First-principles data

F_O defect in amorphous InGaZnO4 with a low mass density of 4.75 g cm⁻³, on a threefold-coordinated O site with In neighbors at 2.11, 2.14 and 2.26 Å in the pristine host
functional: HSE
remark: a learned potential made the glass; not checked against measurements; one site in one model
reaction energy for filling the oxygen vacancy with ½F2 (charge state 0 → +1, Fermi level at the CBM, negative if favorable): -4.11 eV
reaction energy for filling the oxygen vacancy with ½F2 (charge state +2 → +1, Fermi level at the CBM, negative if favorable): -5.15 eV